crystal, system, theory, remark, thermochemical onset at 0 K [eV]
the gas-phase dissociative electron attachment e⁻ + SiFCl2I → SiFCl2⁻ + I, -, CCSD(T)//ωB97X-D3(BJ), not checked against measurements, 0.38
gas-phase dissociative electron attachment e⁻ + MoO2EtCl → MoO2Et + Cl⁻, -, r2SCAN-D4//ωB97X-D3(BJ), not checked against measurements, 0.84
gas-phase dissociative ionization e⁻ + C6F5 → C6F4⁺ (SMILES Fc1c#cc(F)c(F)c1F) + F + 2 e⁻, parent molecule: pentafluorophenyl radical, r2SCAN-D4//ωB97X-D3(BJ), not checked against measurements, 13.69
gas-phase dissociative electron attachment e⁻ + Co(NH2)(chd) → Co(NH2)⁻ + chd, "chd: 1,3-cyclohexadiene", ωB97M-V//ωB97X-D3(BJ), not checked against measurements; a ground state's spin is unsure, 0.86
the gas-phase dissociative ionization e⁻ + Hf(NMe2)3(OH) → Hf(NMe2)3 + OH⁺ + 2 e⁻, -, r2SCAN-D4//ωB97X-D3(BJ), not checked against measurements, 18.62
electron-attachment-induced dissociation of gaseous AsCl into As⁻ and a neutral chlorine atom, -, CCSD(T)//ωB97X-D3(BJ), not checked against measurements, 2.26
gas-phase dissociative electron attachment e⁻ + MoCp(CO) → MoCp⁻ + CO, -, B2GP-PLYP-D3(BJ)//ωB97X-D3(BJ), not checked against measurements; a ground state's spin is unsure; spin-contaminated, 1.57
the gas-phase dissociative electron attachment e⁻ + GeBrI → GeBr⁻ + I, -, r2SCAN-D4//ωB97X-D3(BJ), not checked against measurements, 1.33
process MoBr4(g) + e⁻ → MoBr3(g) + Br⁺(g) + 2e⁻, -, B2GP-PLYP-D3(BJ)//ωB97X-D3(BJ), not checked against measurements, 14.73
the gas-phase dissociative ionization e⁻ + ZrCl → Zr⁺ + Cl + 2 e⁻, -, CCSD(T)//ωB97X-D3(BJ), not checked against measurements; a ground state's spin is unsure; an atom's spin-orbit lowering may be too small, 11.11
the gas-phase dissociative electron attachment e⁻ + MgFCl → MgCl⁻ + F, -, ωB97M-V//ωB97X-D3(BJ), not checked against measurements, 4.37
gas-phase dissociative ionization e⁻ + GaHMeCl → GaHCl + CH3⁺ + 2 e⁻, -, ωB97M-V//ωB97X-D3(BJ), not checked against measurements, 12.94
the gas-phase dissociative electron attachment e⁻ + AsCl2(OEt) → AsCl(OEt) + Cl⁻, -, B2GP-PLYP-D3(BJ)//ωB97X-D3(BJ), not checked against measurements, -0.15
gas-phase dissociative electron attachment e⁻ + Ga(EtCp)Me → Ga(EtCp) + CH3⁻, -, ωB97M-V//ωB97X-D3(BJ), not checked against measurements, 0.23
Mo(CO)4(PF3)⁻ + CO channel of dissociative attachment to Mo(CO)5(PF3) in the gas phase, -, PBE0-D3(BJ)//ωB97X-D3(BJ), not checked against measurements, -0.38
gas-phase ion-pair formation e⁻ + RuCpMe(CO)2 → RuCp(CO)2⁺ + CH3⁻ + e⁻, -, B2GP-PLYP-D3(BJ)//ωB97X-D3(BJ), not checked against measurements, 9.36